Task: estimate the r2SCAN ΔSCF result for the vacancy-N pair (V_In–N_O) in indium gallium zinc oxide (space group P2/m) (Ga and Zn ordered in rows, charge +2, on the In site with 6 O at 2.15 to 2.21 Å and the O site with 1 Ga at 1.94 Å and 3 In at 2.21 to 2.23 Å, atom: In with 6 O at 2.10 to 2.45 Å, 2.3 Å from the defect) (remark: such values missed their lab check, which had only other elements).
Answer: ΔE_B(In 3d) relative to the same site in the perfect lattice 1.20 eV, ΔE_B(In 3d) relative to the perfect-crystal In site average 1.17 eV, initial-state contribution to the In 3d core-level shift relative to the same site in the perfect crystal 1.27 eV and ΔE_B(In 3d) due to final-state effects (vs. the same site in the pristine host) -0.07 eV